First-principles data

When the ionizing electron–TiCl2(OH)2 collision producing TiCl2(OH) + OH⁺ + 2e in the gas phase is calculated with ωB97M-V//ωB97X-D3(BJ) (remark: not checked against measurements), the 0 K thermochemical threshold energy is 17.18 eV.
When Al on Zr's site in monoclinic ZrO2 in P21/c (charge +1, spin 1, about C1 symmetry, nucleus: O with 1 Al at 1.98 Å and 3 Zr at 2.20 to 2.64 Å, 3.05 Å from the atom with the most spin) is calculated with DD-PBE0 on HSE06 geometries (remark: a lower, rearranged state exists), the ¹⁷O isotropic hyperfine coupling constant is -7.10 MHz, the anisotropic part b of the ¹⁷O hyperfine interaction (A∥ = a_iso + 2b) is -7.43 MHz, the ¹⁷O nuclear quadrupole coupling e²Qq/h is -1.83 MHz and the spin-up minus spin-down electron count in the atom's Voronoi cell is 0.090 electrons.
We ran PBE0-D3(BJ) on r²SCAN+rVV10 geometries on one N2 molecule in phosphosilicate glass with one P to eight Si (modelled as Si32P4O74) (at one cell's bottleneck, in a ring of 8 Si, 2 P and 10 O atoms, centred 2.22 Å from the nearest atom of the undisturbed glass, closest contact N to O 2.73 Å) (remark: not checked against measurements; the glass is a bond-switching model) and found that its permeation activation energy E_P (maximum along the most favorable pathway through the glass, measured from the free gas) is 0.82 eV and its migration energy E_m (deepest site to the peak of the lowest-barrier path across the glass) is 1.01 eV.
We ran scalar-relativistic r²SCAN on a pair of neutral Al and W atoms in vacuum (screened-to-unscreened ratio of the internuclear potential, for the lowest state found) (remark: not checked against measurements; lacks spin-orbit coupling, which matters here) and found that its Coulomb screening function at an internuclear distance of 0.9 Å is 0.0116, its Coulomb screening function at an internuclear distance of 1 Å is 0.00828, its Coulomb screening function at an internuclear distance of 1.1 Å is 0.00586, its Coulomb screening function at an internuclear distance of 1.2 Å is 0.00411, its Coulomb screening function at an internuclear distance of 1.3 Å is 0.00289 and its Coulomb screening function at an internuclear distance of 1.4 Å is 0.00203.
When Si on O's site in Cu2O in Pn-3m is calculated with DD-RSH-CAM (remark: this charge state isn't settled), the d_min(Si–Cu), q = +1 is 2.22 angstrom, the Si off-site displacement, q = +1 is 1.13 angstrom, the d_min(Si–Cu), q = -1 is 2.19 angstrom, the Si off-site displacement, q = -1 is 0.55 angstrom, the d_min(Si–Cu), q = -2 is 2.21 angstrom and the Si off-site displacement, q = -2 is 0.34 angstrom.
We ran transition-state theory on rev-vdW-DF2//r²SCAN+rVV10 on the reaction NH2* + CF3COOH → O2CCF3* + NH3 on amorphous Si3N4 with 4.3 NH2 and 4.3 NH per nm² (1.16 nm² cell, gas at 10 Pa) (remark: this method missed its lab check on sticking probabilities; its edge-sharing tetrahedra may be unusually reactive; one patch of a glass that a learned potential made; the slab has a lower form) and found that its log10 of the net turnover frequency in s⁻¹ at 150 °C, neglecting competing reactions is 1.6, its log10 of the net turnover frequency in s⁻¹ at 250 °C, neglecting competing reactions is 1.2, its log10 of the net turnover frequency in s⁻¹ at 350 °C, neglecting competing reactions is 0.9 and its log10 of the net turnover frequency in s⁻¹ at 450 °C, neglecting competing reactions is 0.7.
When the gas-phase dissociative electron attachment e⁻ + MgCl(NMe2) → MgCl + NMe2⁻ is calculated with ωB97M-V//ωB97X-D3(BJ) (remark: not checked against measurements), the 0 K thermochemical threshold energy is 2.41 eV.
When the Ru–vacancy pair in fcc Cu (most stable configuration on the diffusion path) is calculated with PBEsol (remark: a rival form or path lies close; this method missed its lab check), the lowest eigenvalue of the elastic dipole tensor (positive for lattice expansion) is -1.2 eV, the middle principal value of the elastic dipole tensor P_ij (positive = expands the crystal) is -1.2 eV and the highest principal component of the elastic dipole tensor, P_max (positive for expansion of the host) is -1.0 eV.
When Zr on the Al site in monoclinic Al7BN8 in Cm, no. 8 (ordered-alloy cell, site 4b, N coordination number 4, mean interatomic distance to these N atoms 1.90 Å) is calculated with DD-RSH-CAM (remark: this method missed its lab check on levels), the full width at half maximum of the emission band at 300 K for hole capture at charge 0 is 0.71 eV.
When interstitial Ta in GaAl7N8 in Cm (an ordered alloy, in the growth that favours it most, with chemical potentials relative to the elements of -1.4 eV for Ta) is calculated with r²SCAN with HSE06 band edges (remark: a lower state may be missing; an unsure finite-size correction; the guest may have taken a host atom's site; not checked against measurements), the formation energy (charge +4, Fermi level at VBM) is 1.10 eV.
When the gas-phase ion-pair formation e⁻ + Co(CO)(NO)(OH2) → Co(CO)(NO)⁻ + H2O⁺ + e⁻ is calculated with PBE0-D3(BJ)//ωB97X-D3(BJ) (remark: not checked against measurements), the 0 K thermochemical threshold energy is 11.61 eV.
We ran r²SCAN+rVV10 on polar orthorhombic (Pca21) Hf0.5Zr0.5O2 with In on 3.12% of the cation sites and Ta on 3.12% of the cation sites (stress-free, one Hf15Zr15InTaO64 SQS, homogeneous ferroelectric reversal along the tetragonal-mediated path) and found that its volume per cation at the transition state is 33.58 Å³ and its calculated VBM–CBM gap (at the transition state) is 4.46 eV.
We ran ωB97M-V//ωB97X-D3(BJ) on the gas-phase dissociation Ge2H6⁺ → GeH3⁺ + GeH3 (remark: not checked against measurements) and found that its D(0 K) is 1.56 eV.
We ran r²SCAN ΔSCF on Al on the Sn site in rutile SnO2 (charge -1, atom: O with 1 Al at 1.95 Å and 2 Sn at 2.04 to 2.06 Å, 2.0 Å from the defect) (remark: such values missed their lab check) and found that its E_B(O 1s) − E_B(O 1s, perfect crystal) is -0.73 eV, its initial-state component of the oxygen 1s XPS chemical shift, referenced to the defect-free host is -0.83 eV and its final-state contribution to the O 1s core-level shift relative to the perfect crystal is 0.10 eV.
We ran B2GP-PLYP-D3(BJ)//ωB97X-D3(BJ) on gaseous InMe2Cl (name: chlorodimethylindium) (remark: not checked against measurements) and found that its vertical ionization potential is 9.71 eV, its adiabatic ionization potential is 8.88 eV, its AEA is 0.80 eV and its E(neutral) − E(anion) at the anion's equilibrium geometry is 1.71 eV.
When a Ga atom (with a share of the trapped electrons; neighbours O at 1.86, 1.87 and 2.01 Å; nearest metal Ga at 2.38 Å; 4.33 Å from the defect) at an O vacancy holding one H (charge -1; as H on metal; the missing O was bonded to 3 Ga; nearest metals Ga at 1.8 Å, Ga at 1.9 Å, Ga at 2.3 Å, Zn at 3.1 Å and Zn at 3.2 Å) in amorphous Ga-Zn oxide (Ga:Zn = 1:1) is calculated with HSE06 on r²SCAN geometries (remark: such values missed their lab check; a learned potential made the glass; metals trap two of the electrons, and in HSE06 such forms are almost never as stable as charge +1; the sign means little, as η is near 1), the C_Q(⁷¹Ga) is 30.2 MHz and the electric field gradient asymmetry parameter is 0.90.
When the gas-phase reaction SiMe3(vinyl) → SiHMe3 + C2H2 is calculated with r²SCAN-D4//PBE0-D3(BJ) (remark: not checked against measurements), the ΔH‡ (298 K), one step is 347.0 kJ/mol.
When an In atom (bonded to 5 O and 1 H; to 6 O without the defect; 2.18 Å from the defect) at an O vacancy holding one H (charge +1; as H on metal; the missing O was bonded to 3 In and 1 Zn; nearest metals In at 1.9 Å, In at 2.2 Å, In at 2.3 Å, Ga at 3.5 Å and Zn at 3.5 Å) in a-In–Ga–Zn–O with cation ratio In:Ga:Zn = 2:1:1 is calculated with r2SCAN (remark: not checked against measurements; a learned potential made the glass; includes a lasting rearrangement of the glass; without the cell's charged background, about 0.2 eV higher per unit of positive charge; with the core hole its sign may differ), the initial-state indium 1s core-electron binding energy minus its mean value in the film without defects is 0.00 eV and the defect-induced initial-state shift in the In 1s binding energy of the same atom is 0.29 eV.
When the gas-phase dissociative electron attachment e⁻ + AsOI2 → AsOI⁻ + I is calculated with CCSD(T)//ωB97X-D3(BJ) (remark: not checked against measurements), the 0 K thermochemical threshold energy is -1.62 eV.
We ran ωB97M-V with measured sublimation enthalpies and rev-vdW-DF2's formation energy of the solid on the reaction Ni(CH2CHCH2)2(g) + AlI3(g) → NiAl(s) + 3 C2H2(g) + 1/2 H2(g) + 3 HI(g) (remark: this method missed its lab check) and found that its ΔH_rxn(298 K) is 6.24 eV.
We ran ωB97M-V//ωB97X-D3(BJ) on gaseous RuH(PF3)⁺ (cation of: hydrido(trifluorophosphine)ruthenium) and found that its GS spin multiplicity is 3.
When Ti on Si's site at the Si core of the basal 90° Shockley partial in SiC in P63mc (4H polytype, Burgers vector 1/3⟨1-100⟩, line along ⟨11-20⟩, glide plane (0001), core structure: glide set, with the single-period reconstruction, one defect per 12.3 Å of line) is calculated with r2SCAN (remark: this method missed its lab check in Si), the E_b to the dislocation (E_b > 0 attractive), E_F − E_VBM = 0.51 eV is 1.23 eV and the E_b to the dislocation (E_b > 0 attractive), E_F − E_VBM = 2.07 eV is 0.72 eV.
We ran r²SCAN+rVV10 on the reaction SnCl3* + F* + SiCl4(g) → SnCl4* + SiFCl3(g) at a top Sn atom (originally bonded to 6 F) on SnF4(001) slab (1.65 nm² supercell) (remark: not checked against measurements; a state may be metastable) and found that its energy change on ligand uptake is -0.18 eV.
When dissociative electron attachment to gas-phase VO(OH)3 yielding O⁻ and V(OH)3 is calculated with CCSD(T)//ωB97X-D3(BJ) (remark: not checked against measurements; some of this molecule's thresholds have a large triples correction), the 0 K thermochemical threshold energy is 5.14 eV.
When an O atom (bonded to 2 Ga and 1 Zn at 1.85 to 2.04 Å) (the lower in coupling of 2 such) in a-In–Ga–Zn–O with cation ratio In:Ga:Zn = 1:3:2 (no defects, quench #7) is calculated with r2SCAN (remark: such values missed their lab check; a learned potential made the glass), the oxygen-17 quadrupolar coupling C_Q is 4.12 MHz and the electric field gradient asymmetry parameter is 0.71.
When gaseous CH2ClI⁺ (doublet, cation of: chloroiodomethane) is calculated with ωB97X-D3(BJ), the distance between the central C atom and a coordinating H atom is 1.085 angstrom, the C-Cl internuclear distance is 1.752 angstrom, the C-I internuclear distance is 2.123 angstrom, the angle subtended at C by Cl and H is 112 degrees, the angle subtended at C by Cl and I is 94 degrees and the H–C–H angle is 116 degrees.
When an interstitial B segregant at a Σ9 symmetric tilt grain boundary in BCC W (boundary plane (114), tilt axis [1-10]) (0 K tensile test normal to the GB at fixed cross section, one B solute per 0.21 nm² of GB, bicrystal model with 34 sites, 4.5 Å smallest width and 13 Å GB spacing, elongation relative to the clean bicrystal, tension positive) is calculated with PBEsol (remark: not fully relaxed), the normal stress at 21.75% strain is 32.2 GPa, the normal stress at 22.5% strain is 31.8 GPa and the normal stress at 24% strain is 32.6 GPa.
When Sn on the P site in cubic InP in F-43m, no. 216 is calculated with r²SCAN+rVV10, the d_min(Sn–In), q = 0 is 2.66 angstrom, the Sn off-site displacement, q = 0 is 0.03 angstrom, the d_min(Sn–In), q = -1 is 2.67 angstrom and the Sn off-site displacement, q = -1 is 0.03 angstrom.
When the reaction SiCl* → Cl* + Si* on Si-terminated Mo3Si(110) is calculated with RPBE//rev-vdW-DF2 (remark: not checked against measurements), the Δ_rE for separately adsorbed species is 0.12 eV.
We ran ωB97M-V//ωB97X-D3(BJ) on the gas-phase ligand-exchange reaction MoO2Br2 + Si2H6 → MoH(O)2Br + SiH3SiH2Br and found that its Eckart transmission coefficient for the highest-energy transition state at 100 °C is 1, its Eckart transmission coefficient for the highest-energy transition state at 200 °C is 1, its Eckart transmission coefficient for the highest-energy transition state at 300 °C is 1 and its Eckart transmission coefficient for the highest-energy transition state at 400 °C is 1.
We ran r²SCAN+rVV10 on the band of the bend of OH bonded to Ge (3 modes per cell) at the reacting site before the step O-H* + MoO2Cl2 → O-MoO2Cl* + HCl on Ge(100)-(2×1), with one OH and one H on each dimer, and every OH on the same side of the row (1.3 nm² cell) and found that its intensity-weighted mean harmonic frequency is 944 1/cm and its harmonic band position after H → D exchange is 701 1/cm.
When interstitial N in Nb in Im-3m (under 1 bar each of NH3 and H2, if no compound forms) is calculated with PBEsol on rescaled r²SCAN geometries (remark: the same calculation in r2SCAN missed its lab check on heats of solution; beyond the dilute limit, so only a formal value), the base-10 logarithm of the solid solubility of nitrogen at 100 °C in atoms per matrix atom is 26.7, the base-10 logarithm of the solid solubility of nitrogen at 400 °C in atoms per matrix atom is 15.6 and the base-10 logarithm of the solid solubility of nitrogen at 800 °C in atoms per matrix atom is 10.6.